Computed values

formula	space group	theory	result
TlK₂TeS	P2₁/m	r2SCAN+rVV10	closest Tl–S contact distance 2.57 Å; closest Tl–Te contact distance 3.01 Å; closest K–S contact distance 3.07 Å
Nb₂ZrCa₃N₆	C2/m	r²SCAN	closest Nb–N contact distance 2.19 Å; closest Zr–N contact distance 2.24 Å; closest Ca–N contact distance 2.41 Å
antiperovskite TlSm₃C	-	r²SCAN	closest Sm–C contact distance 2.52 Å; closest Sm–Tl contact distance 3.56 Å
AmKO₄	C2/c	r²SCAN	closest Am–O contact distance 1.78 Å; closest K–O contact distance 2.70 Å
Ni5P2	P63cm	r²SCAN	closest Ni–P contact distance 2.16 Å
Cm3Ta2N6	I4/mmm	r²SCAN	closest Ta–N contact distance 1.94 Å; dNN(Cm–N) 2.32 Å
AlLa₅Te₄	I4/m	r2SCAN+rVV10	closest La–Al contact distance 3.13 Å; closest La–Te contact distance 3.23 Å
CrNbSi	P6̄2m	r²SCAN	closest Cr–Si contact distance 2.41 Å; closest Nb–Si contact distance 2.67 Å
C14H14CdN2O5	P-1	r2SCAN+rVV10	closest H–O contact distance 0.98 Å; closest H–C contact distance 1.08 Å; closest C–O contact distance 1.25 Å; closest N–C contact distance 1.33 Å; shortest C–C distance 1.39 Å; closest Cd–O contact distance 2.28 Å
Mn2Co5Ga3	R-3m	r²SCAN	closest Co–Ga contact distance 2.40 Å; closest Mn–Co contact distance 2.42 Å
SnV₄C₂As	P6̄m2	r²SCAN	closest V–C contact distance 2.04 Å; closest V–As contact distance 2.52 Å; closest V–Sn contact distance 2.88 Å
Cu₂RhLa₈	C2/m	r²SCAN	closest La–Cu contact distance 2.84 Å; closest La–Rh contact distance 3.04 Å
Cu₄BaSi₂	I4/mcm	r²SCAN	shortest Cu–Cu distance 2.35 Å; closest Cu–Si contact distance 2.40 Å; closest Ba–Cu contact distance 3.12 Å
Ag₇Ca₃Ge₄	C2/m	r²SCAN	closest Ag–Ge contact distance 2.62 Å; closest Ca–Ge contact distance 3.09 Å
URaAs₂	R3̄m	r2SCAN+rVV10	closest U–As contact distance 2.94 Å; closest Ra–As contact distance 3.42 Å
InNi₂Sc₈	C2/m	r²SCAN	closest Sc–Ni contact distance 2.56 Å; closest Sc–In contact distance 3.13 Å; shortest Sc–Sc distance 3.18 Å
BaHf(BO3)2	R-3	r²SCAN	closest B–O contact distance 1.37 Å; closest Hf–O contact distance 2.07 Å; closest Ba–O contact distance 2.80 Å
Sc3AsOS	P21/m	r²SCAN	closest Sc–O contact distance 2.06 Å; closest Sc–S contact distance 2.58 Å; closest Sc–As contact distance 2.66 Å
MoSb₂	C2/m	r²SCAN	closest Mo–Sb contact distance 2.75 Å
YInB₂O₆	R3̄	r²SCAN	closest B–O contact distance 1.38 Å; closest In–O contact distance 2.17 Å; closest Y–O contact distance 2.28 Å
Zr₂GeAs	R3̄m	r²SCAN	closest Zr–Ge contact distance 2.72 Å; closest Zr–As contact distance 2.75 Å
AlFeLiH₆	P6₃	r²SCAN	closest Fe–H contact distance 1.57 Å; closest Al–H contact distance 1.80 Å; closest Li–H contact distance 1.85 Å
Tl2Cu3CrF12	C2/m	r2SCAN+U	closest Cr–F contact distance 1.81 Å; closest Cu–F contact distance 1.90 Å; closest Tl–F contact distance 2.80 Å
Sn₂BaSb₂	I4/mmm	r2SCAN+rVV10	shortest Sn–Sn distance 2.94 Å; closest Sn–Sb contact distance 3.05 Å; closest Ba–Sn contact distance 3.45 Å